Computed values

Within HSE06 on r2SCAN geometries, an H atom (neighbours Zn at 1.64 Å (which has 3 O), In at 2.06 Å (5 O); nearest O at 2.58 and 2.62 Å) at interstitial H (charge -1; as H on metal; nearest metals Zn at 1.6 Å, In at 2.1 Å, Ga at 2.3 Å, Ga at 2.9 Å and Ga at 3.0 Å) in a-InGaZnO₄ model prepared by cooling at 270 K/ps (remark: such values missed their lab check, which had only other elements; a learned potential made the glass; usually not the lowest form at this charge) is found to have a ²H NMR quadrupolar coupling parameter C_Q of 0.061 MHz and an electric field gradient asymmetry parameter of 0.26.